Simulation summary

RPBE//r²SCAN+rVV10 predicts that the reaction Mn(EtCp)2 → C14H17Mn* + H* (by C-H scission, on the surface's metal atoms; Mn(EtCp)2 = bis(ethylcyclopentadienyl)manganese) on pristine TiN(100) (cell footprint 1.16 nm²) (remark: r2SCAN+rVV10 missed its lab check on barriers; crowded by its periodic images; the gas's spin state is unsure) has an energy of the transition state with respect to the separated reactants of 0.50 eV.
transition-state theory on HSE06-D3(BJ)//r²SCAN+rVV10 predicts that the reaction Si-H* + MoCl5 → Si-MoCl4* + HCl on (OH + H)/Si(100)-(2×1) (1 OH and 1 H per dimer, all OH on the same side of the row) (1.18 nm² periodic slab, gas held at 10 Pa) (remark: r2SCAN+rVV10 missed its lab check on sticking probabilities; a lower path may exist; a lower, reacted state exists; includes a surface proton's move; its electronic state is in doubt; with estimated vibrations) has a log k (base 10, k in s⁻¹) for the surface reaction from the adsorbed state at 250 °C of 1.3.
rev-vdW-DF2//r²SCAN+rVV10 gives the reaction [C4H9S]* + ZrCl4 → Cl* + [C4H9S]ZrCl3 at a full inhibitor layer of butanethiol (bound by BuSH + OH* → C4H9S* + H2O; 3.3 per nm²) on OH-terminated amorphous HfO2 (6.7 OH nm⁻²) (cell footprint 1.19 nm²) (remark: not checked against measurements; in the adsorbed product the ligand only bridges to the surface; one patch of a glass that a learned potential made) a reaction energy to the adsorbed products, relative to the separated reactants of -0.79 eV.
transition-state theory on r²SCAN+rVV10 predicts that H2O adsorbed on a full inhibitor layer of 1,3-dimethylimidazol-2-ylidene (bound by IMe → C5H7N2* + ½ H2; 3.4 per nm²) on bare (110) face of tungsten (cell footprint 1.48 nm²) (remark: this method missed its lab check on layers' densities and losses) has a molecular desorption activation energy from the local Arrhenius slope at 250 °C of 0.31 eV, a log10 of the pre-exponential factor for molecular desorption in s⁻¹ at 250 °C of 15.0, a lg(k_des/s⁻¹), molecular desorption, T = 150 °C of 11.3, a lg(k_des/s⁻¹), molecular desorption, T = 250 °C of 12.0, a lg(k_des/s⁻¹), molecular desorption, T = 350 °C of 12.5 and a lg(k_des/s⁻¹), molecular desorption, T = 450 °C of 12.8.
transition-state theory on r²SCAN+rVV10 predicts that the reaction [C8H20NSi]* + Ru(EtCp)2 → EtCp* + [C8H20NSi]Ru(EtCp)* (Ru(EtCp)2 = bis(ethylcyclopentadienyl)ruthenium) at a full inhibitor layer of butyl(dimethylamino)dimethylsilane (bound by SiMe2(nBu)(NMe2) → SiC8H20N* + ½ H2; 1.3 per nm²) on bare (111) face of copper (1.48 nm² periodic slab, gas held at 10 Pa) (remark: not checked against measurements; an unconfirmed saddle; the product can fall back, so it assumes a further step that takes 1 s; with estimated vibrations) has a log₁₀ of the net reaction rate per surface site (s⁻¹) at 150 °C, side reactions ignored of -32.3, a log₁₀ of the net reaction rate per surface site (s⁻¹) at 250 °C, side reactions ignored of -28.6 and a log₁₀ of the net reaction rate per surface site (s⁻¹) at 350 °C, side reactions ignored of -26.0.
HSE06-D3(BJ)//r²SCAN+rVV10 predicts that the reaction O-H* + Ru(EtCp)2 → O-Ru(EtCp)* + EtCpH (Ru(EtCp)2 = bis(ethylcyclopentadienyl)ruthenium) at a full inhibitor layer of 3-hexyne (bound by hexyne + H* → C6H11*; 2.7 per nm²), less one molecule per cell, on amorphous MoO3 with 4.1 OH per nm² (a model of molybdenum's native oxide) (1.46 nm² cell) (remark: not checked against measurements; one patch of a glass that a learned potential made) has a reaction energy to the adsorbed products, relative to the separated reactants of 0.54 eV.
r²SCAN+rVV10 predicts that the reaction [C4H9S]* + Ru(EtCp)2 → EtCp* + [C4H9S]Ru(EtCp) (Ru(EtCp)2 = bis(ethylcyclopentadienyl)ruthenium) at a full inhibitor layer of butanethiol (bound by BuSH → C4H9S* + ½ H2; 5.0 per nm²) on molybdenum (110) surface with an ordered (2×1) oxygen adlayer in three-fold hollows at half-monolayer coverage (cell footprint 1.82 nm²) (remark: not checked against measurements; a product has no bond to the surface, and might desorb) has a ΔEr for non-interacting reactants going to non-interacting products of 3.56 eV.
rev-vdW-DF2//r²SCAN+rVV10 gives the reaction O-H* + HfCl4 → O-HfCl3* + HCl at a full inhibitor layer of trimethoxy(propyl)silane (bound by Si(nPr)(OMe)3 + H* → SiC5H13O2* + CH4O; 2.0 per nm²) on amorphous WO3 surface bearing 4.1 OH groups per square nanometer, a model of the native oxide on W metal (cell footprint 1.46 nm²) (remark: not checked against measurements; a higher saddle may lie on the way; an unconfirmed saddle; one patch of a glass that a learned potential made) an energy of the transition state with respect to the separated reactants of 0.57 eV, an activation barrier from the adsorbed state of 1.30 eV and a transition-state energy difference between the inhibited and uninhibited surfaces (inhibited − uninhibited, each at its best site) of 1.17 eV.
r²SCAN+rVV10 predicts that the reaction Ru(tmm)(CO)3 → Ru(tmm)(CO)2* + CO* (Ru(tmm)(CO)3 = tricarbonyl(trimethylenemethane)ruthenium) at a full inhibitor layer of (tert-butyl)(dimethylamino)dimethylsilane (bound by SiMe2(tBu)(NMe2) → SiC8H20N* + ½ H2; 1.9 per nm²) on bare (0001) face of ruthenium (cell footprint 1.57 nm²) (remark: the inhibitors move aside, over an unknown barrier) has a transition-state Ru-C distance of the reacting pairs, shorter of the two of 1.86 Å, a larger reactive Ru-C separation at the transition state of 2.52 Å and a transition-state Ru–Ru separation at the reaction centre of 2.79 Å.
transition-state theory on rev-vdW-DF2//r²SCAN+rVV10 gives the reaction Ru(EtCp)2 → C14H17Ru* + H* (by C-H scission; Ru(EtCp)2 = bis(ethylcyclopentadienyl)ruthenium) on unpassivated (010)-oriented NiSi (Pnma axes, with b the smallest lattice constant) (1.13 nm² periodic slab, gas held at 10 Pa) (remark: this method missed its lab check on sticking probabilities; a higher saddle may lie on the way; assumes that the H is carried off; crowded by its periodic images; the adsorbed molecule has a nearly broken bond; the slab has a lower form; with estimated vibrations) a log₁₀ of the net reaction rate per surface site (s⁻¹) at 150 °C, side reactions ignored of 2.8, a log₁₀ of the net reaction rate per surface site (s⁻¹) at 250 °C, side reactions ignored of 4.1, a log₁₀ of the net reaction rate per surface site (s⁻¹) at 350 °C, side reactions ignored of 4.1 and a log₁₀ of the net reaction rate per surface site (s⁻¹) at 450 °C, side reactions ignored of 4.1.
transition-state theory on optB88-vdW//r²SCAN+rVV10 gives the reaction O-[C3H9Si]* + Mo(MeCp)(CO)2(NO) → O-Mo(CO)2(NO)* + [C3H9Si]MeCp (Mo(MeCp)(CO)2(NO) = dicarbonyl(methylcyclopentadienyl)(nitrosyl)molybdenum) at a full inhibitor layer of (dimethylamino)trimethylsilane (bound by SiMe3(NMe2) + H* → SiC3H9* + C2H7N; 2.8 per nm²), less one molecule per cell, on OH-terminated amorphous SiO2 (4.1 OH nm⁻²) (1.45 nm² periodic slab, gas held at 10 Pa) (remark: not checked against measurements; a higher saddle may lie on the way; an unconfirmed saddle; one patch of a glass that a learned potential made; the slab has a lower form; with estimated vibrations) a log k (base 10, k in s⁻¹) for the surface reaction from the adsorbed state at 250 °C of -22.7.
transition-state theory on optB88-vdW//r²SCAN+rVV10 gives the reaction O-[C3H9Si]* + HfCl4 → O-HfCl3* + [C3H9Si]Cl at a full inhibitor layer of (dimethylamino)trimethylsilane (bound by SiMe3(NMe2) + H* → SiC3H9* + C2H7N; 2.8 per nm²) on hydroxylated wurtzite ZnO(0001), with 5.6 bridging OH per nm² (1.44 nm² cell, gas at 10 Pa) (remark: not checked against measurements; from a constrained structure, not a true saddle; the polar slab has an unscreened field; the top may be a constrained point on the way into the layer; with estimated vibrations) an Ea(from adsorbed state, 250 °C) in the Arrhenius rate law of 0.71 eV, a log k (base 10, k in s⁻¹) for the surface reaction from the adsorbed state at 250 °C of 5.2 and a log10 of the reaction probability at 250 °C of -8.1.
HSE06-D3(BJ)//r²SCAN+rVV10 predicts that the reaction O-H* + HfCp(NMe2)3 → O-Hf(NMe2)3* + CpH (HfCp(NMe2)3 = (cyclopentadienyl)tris(dimethylamido)hafnium) on (0001)-oriented 4H-SiC whose topmost Si atoms each carry one OH (cell footprint 0.98 nm²) (remark: not checked against measurements; on the hexagonally stacked one of this polytype's two terraces; other bonds change too) has a ΔEr for non-interacting reactants going to non-interacting products of -1.17 eV.
transition-state theory on ωB97M-V//r²SCAN+rVV10 gives bis(acetylacetonato)dioxomolybdenum adsorbed on a full inhibitor layer of bis(dimethylamino)dimethylsilane (bound by SiMe2(NMe2)2 + H* → SiC4H12N* + C2H7N; 1.8 per nm²), less one molecule per cell, on OH-terminated amorphous Al2O3 (7.2 OH nm⁻²) (cell footprint 1.11 nm²) (remark: not checked against measurements; crowded by its periodic images; one patch of a glass that a learned potential made; the slab has a lower form; with estimated vibrations) a molecular desorption activation energy from the local Arrhenius slope at 250 °C of 2.01 eV, a lg(k_des/s⁻¹), molecular desorption, T = 150 °C of -2.5, a lg(k_des/s⁻¹), molecular desorption, T = 250 °C of 2.1 and a lg(k_des/s⁻¹), molecular desorption, T = 350 °C of 5.2.
transition-state theory on optB88-vdW//r²SCAN+rVV10 predicts that the reaction Hf(NMe2)4 → C8H23HfN4* + H* (by C-H scission, on the surface's metal atoms; Hf(NMe2)4 = tetrakis(dimethylamido)hafnium) at a full inhibitor layer of ethanol (bound by EtOH → C2H5O* + ½ H2; 7.8 per nm²), less one molecule per cell, on bare cubic TaN(100), distorted (1.54 nm² cell, gas at 10 Pa) (remark: not checked against measurements; its electronic state is in doubt; the ideal slab's distortion is peculiar to this cell; with estimated vibrations) has an Ea(from adsorbed state, 250 °C) in the Arrhenius rate law of 2.33 eV, a log k (base 10, k in s⁻¹) for the surface reaction from the adsorbed state at 250 °C of -15.9 and a log10 of the reaction probability at 250 °C of -27.4.
transition-state theory on rev-vdW-DF2//r²SCAN+rVV10 predicts that the reaction C4H10O3P* + H2 → BuPO3H2 + H* at a full inhibitor layer of butylphosphonic acid (bound by BuPO3H2 → PC4H10O3* + H*; 3.8 per nm²) on clean TiSi2(001) with the C54 structure (1.57 nm² periodic slab, gas held at 10 Pa) (remark: r2SCAN+rVV10 missed its lab check on layers' densities and losses; a higher saddle may lie on the way; may be too slow, as its settled product isn't used; the slab has a lower form) has an Ea(from adsorbed state, 250 °C) in the Arrhenius rate law of 0.75 eV, a log k (base 10, k in s⁻¹) for the surface reaction from the adsorbed state at 250 °C of 4.7, a log10 of the back-reaction rate constant in s⁻¹ at 250 °C of 12.1 and a log10 of the reaction probability at 250 °C of -28.9.
transition-state theory on r²SCAN+rVV10 gives tricarbonyl(1,3-cyclohexadiene)ruthenium adsorbed on amorphous RuO2 film on Ru(0001) bearing 3.8 OH/nm² (model of the native oxide on Ru) (cell footprint 1.57 nm²) (remark: not checked against measurements; a lower, reacted state exists; one patch of a glass that a learned potential made) a molecular desorption activation energy from the local Arrhenius slope at 250 °C of 0.94 eV, a log10 of the pre-exponential factor for molecular desorption in s⁻¹ at 250 °C of 17.8, a lg(k_des/s⁻¹), molecular desorption, T = 150 °C of 6.6, a lg(k_des/s⁻¹), molecular desorption, T = 250 °C of 8.8, a lg(k_des/s⁻¹), molecular desorption, T = 350 °C of 10.2 and a lg(k_des/s⁻¹), molecular desorption, T = 450 °C of 11.2.
rev-vdW-DF2//r²SCAN+rVV10 predicts that (1-ethyl-1,4-cyclohexadiene)(ethylbenzene)ruthenium adsorbed on wurtzite CoO(0001) with 5.7 bridging OH per nm² (a model of native cobalt oxide) (cell footprint 1.40 nm²) (remark: not checked against measurements; crowded by its periodic images; this method nearly closes the oxide's gap) has an energy of molecular adsorption, with negative values meaning bound of -0.82 eV.
transition-state theory on optB88-vdW//r²SCAN+rVV10 predicts that tetrakis(dimethylamido)hafnium adsorbed on a full inhibitor layer of butanethiol (bound by BuSH → C4H9S* + ½ H2; 7.0 per nm²), less one molecule per cell, on bare (111) face of rhodium (cell footprint 0.99 nm²) (remark: not checked against measurements; its electronic state is in doubt; r2SCAN+rVV10's magnetism here may be an artefact; the reference layer relaxed to a lower form; with estimated vibrations) has a lg(k_des/s⁻¹), molecular desorption, T = 150 °C of 9.8, a lg(k_des/s⁻¹), molecular desorption, T = 250 °C of 11.6 and a lg(k_des/s⁻¹), molecular desorption, T = 350 °C of 12.8.
transition-state theory on HSE06-D3(BJ)//r²SCAN+rVV10 predicts that the reaction O-H* + Mo(cht)(CO)3 → O-Mo(CO)3(cht·H)* (Mo(cht)(CO)3 = tricarbonyl(cycloheptatriene)molybdenum) on hydroxylated monoclinic ZrO2(-111), with 4.5 bridging OH per nm² (1.33 nm² cell, gas at 10 Pa) (remark: r2SCAN+rVV10 missed its lab check on sticking probabilities; a lower, reacted state exists) has a log10 of the back-reaction rate constant in s⁻¹ at 250 °C of 9.8.
transition-state theory on r²SCAN+rVV10 predicts that H2O adsorbed on a full inhibitor layer of (dimethylamino)trimethylsilane (bound by SiMe3(NMe2) → SiC5H14N* + ½ H2; 2.0 per nm²) on bare (0001) face of cobalt (cell footprint 1.47 nm²) (remark: this method missed its lab check on layers' densities and losses) has a molecular desorption activation energy from the local Arrhenius slope at 250 °C of 0.38 eV, a log10 of the pre-exponential factor for molecular desorption in s⁻¹ at 250 °C of 14.7, a lg(k_des/s⁻¹), molecular desorption, T = 150 °C of 10.1, a lg(k_des/s⁻¹), molecular desorption, T = 250 °C of 11.0, a lg(k_des/s⁻¹), molecular desorption, T = 350 °C of 11.6 and a lg(k_des/s⁻¹), molecular desorption, T = 450 °C of 12.0.